Calculated properties

Calculations on LiCaF<sub>3</sub> (Pm-3m, no. 221) with PBE yield a lowest zone-centre optic mode frequency (negative when imaginary) of -97.08 cm^-1, a mean electronic dielectric constant ε<sub>∞</sub> of 2.428, a mean long-wavelength refractive index of 1.558 and a birefringence (n<sub>e</sub> − n<sub>o</sub>) of 0.000.

Calculations on ScIn<sub>3</sub>O<sub>6</sub> (P-3m1, no. 164) with AM05 yield a computed lowest direct band-gap energy E<sub>dir</sub> of 1.193 eV.